Computed values

crystal	theory	remark	reaction energy with each species adsorbed separately [eV]
the reaction CH2CHCHCH2* + O* → CH2CHCHCH* + OH* on Ru(0001)	rev-vdW-DF2	not checked against measurements	0.42